Crystal & Space group & Method & Computed bandgap [eV] \\
\hline
trigonal Si$_{9}$Sb & P$\bar{3}$m1, trigonal & HSE06 & 0.96 \\
tetragonal Sc$_{2}$Zr$_{11}$Al$_{3}$ & I4/mmm, tetragonal & r2SCAN & 0.00 \\
rhombohedral Ba$_{3}$Pb$_{4}$Te$_{7}$ & R3, rhombohedral & DD-r2SCANH with spin-orbit coupling & 1.72 \\
Rb3P & Fm-3m & HSE06 & 1.23 \\